{"compound": "monoclinic ScGaO3 (scandium gallium oxide)", "space_group": "No. 12", "method": "SevenNet-0 (machine-learned potential)", "heat of formation [eV/atom]": -2.7}
{"compound": "monoclinic SnBiSbTe4", "space_group": "No. 12", "system": "sheet, layer count 1", "method": "PET-MAD-S 1.6 (machine-learned potential)", "remark": "doubtful: it includes the strain energy of another functional's geometry", "heat of formation [eV/atom]": -0.2}
{"compound": "trigonal TaSiC2", "space_group": "No. 156", "method": "GGA-PBE", "heat of formation [eV/atom]": 0.1}
{"compound": "monoclinic BiSbSeTe2", "space_group": "No. 8", "method": "GGA-PBE", "remark": "doubtful: it includes the strain energy of another functional's geometry", "heat of formation [eV/atom]": -0.2}
{"compound": "cubic Li4Zn4As3P", "space_group": "No. 215", "method": "SCAN", "heat of formation [eV/atom]": -0.6}
{"compound": "tetragonal Ni4AgZn5 intermetallic", "space_group": "No. 123", "method": "MACE-MPA-0 (machine-learned potential)", "heat of formation [eV/atom]": -0.2}
{"compound": "monoclinic SnPt2Se6 (tin platinum selenide)", "space_group": "No. 12", "method": "rev-vdW-DF2", "remark": "doubtful: it includes the strain energy of another functional's geometry", "heat of formation [eV/atom]": -0.3}
{"compound": "L12 CuPt3", "space_group": "No. 221", "method": "DFT-LDA", "heat of formation [eV/atom]": -0.1}
{"compound": "ThGeO4", "space_group": "I41/a", "method": "r²SCAN", "heat of formation [eV/atom]": -3.0}
{"compound": "Ta3Te4S2", "system": "sheet", "method": "GGA-PBEsol", "heat of formation [eV/atom]": -0.5}
{"compound": "Mg3SnPb2S3Se3", "space_group": "Cm", "method": "GGA-PBE", "heat of formation [eV/atom]": -0.9}
{"compound": "rhombohedral CSi3", "space_group": "No. 160", "method": "r²SCAN", "heat of formation [eV/atom]": 0.3}
{"compound": "triclinic TiSnSiO6", "space_group": "No. 1", "method": "TPSS", "remark": "doubtful: it includes the strain energy of another functional's geometry", "heat of formation [eV/atom]": -2.4}
{"compound": "trigonal Ga2NAs", "space_group": "No. 156", "method": "PET-OMAD-S (machine-learned potential)", "heat of formation [eV/atom]": -0.1}
{"compound": "tetragonal ZrGeO4", "space_group": "No. 119", "method": "GGA-PBE", "remark": "doubtful: it includes the strain energy of another functional's geometry", "heat of formation [eV/atom]": -2.4}
{"compound": "orthorhombic Mn2PtNi9 intermetallic", "space_group": "No. 65", "method": "SCAN", "remark": "doubtful: it includes the strain energy of another functional's geometry", "heat of formation [eV/atom]": -0.2}
{"compound": "tetragonal Ba2TiNbO6 (barium titanium niobium oxide)", "space_group": "No. 123", "method": "SevenNet-0 (machine-learned potential)", "heat of formation [eV/atom]": -3.0}
{"compound": "monoclinic Ag2As2S3Se3", "space_group": "No. 8", "method": "GGA-PBE", "heat of formation [eV/atom]": 0.0}
{"compound": "orthorhombic MgHg2ZnS4 (magnesium mercury zinc sulfide)", "space_group": "No. 25", "method": "MACE-MPA-0+D3(BJ) (machine-learned potential)", "heat of formation [eV/atom]": -0.7}
{"compound": "hexagonal ZnTe", "space_group": "No. 186", "method": "GGA-PBEsol", "heat of formation [eV/atom]": -0.4, "experimental value": "ZnTe (zincblende, F-43m): formation enthalpy -119.2 kJ/mol (298 K)"}
{"compound": "orthorhombic BaSrZrO4 (barium strontium zirconium oxide)", "space_group": "No. 63", "method": "SevenNet-0 (machine-learned potential)", "heat of formation [eV/atom]": -3.1}
{"compound": "monoclinic HfNb3Ti2C6 (hafnium niobium titanium carbide)", "space_group": "No. 12", "method": "GGA-PBEsol", "heat of formation [eV/atom]": -0.8}
{"compound": "AlIn2GaAs2P2", "space_group": "Cmm2", "method": "GGA-PBEsol", "heat of formation [eV/atom]": -0.3}
{"compound": "tetragonal SrPdPtAs2 (strontium palladium platinum arsenide)", "space_group": "No. 129", "method": "GGA-PBEsol", "heat of formation [eV/atom]": -0.8}